Simulation summary

Task: estimate the PET-MAD (a learned potential, grain ang: 20, relaxed ang: 14) result for a (10-14) grain boundary in Ru, second form.
Answer: grain boundary energy 1.57 J/m2 and grain-boundary free volume 0.237 Å

Task: estimate the PET-MAD (a learned potential, grain ang: 20, relaxed ang: 14) result for a Σ5 (310) coincidence site lattice (CSL) boundary in Cu.
Answer: grain boundary energy 0.947 J/m2 and grain-boundary free volume 0.303 Å

Q: What does DFT-r2SCAN give for a Σ17(410) grain boundary in Mo?
A: The grain boundary energy is 2.16 J/m2, the grain-boundary free volume is 0.252 Å and the specific resistance is 0.7936 fΩ m².

Task: estimate the PET-MAD (a learned potential) result for the Σ19(331) boundary in rhodium.
Answer: grain boundary energy 1.21 J/m2 and grain-boundary free volume 0.267 Å